First-principles data

When a (110) slab of Ag<sub>5</sub>Sc<sub>4</sub>Mg (No. 123) (thickness t = 9.4 Å) is calculated with HSEsol (remark: doubtful: it includes the strain energy of another functional's geometry), the surface energy is 1.24 J/m2. We ran PBEsol on the neutral point defect H<sub>i</sub> in Cd<sub>3</sub>S<sub>2</sub>Se (No. 71) (30-atom simulation cell) and found that its density of states within about 0.4 eV of the Fermi level is 0.066 states/eV per atom. When the point defect S<sub>O</sub> (next to 4 Y) in TaY<sub>6</sub>O<sub>12</sub> (No. 148) (with 8.33% sulfur) is calculated with r2SCAN, the density of states within about 0.4 eV of the Fermi level is 0.167 states/eV per atom. When Ir<sub>3</sub>Co<sub>5</sub>Rh (No. 44) is calculated with PBEsol (remark: doubtful), the density of states within about 0.4 eV of the Fermi level is 1.457 states/eV per atom, the spin polarisation near the Fermi level is -1.45 %, the largest spin moment on one atom is 0.950 μB and the energy of mixing from RhCo8 and RhIr8 in the I4/mmm structure is 16.50 meV/atom.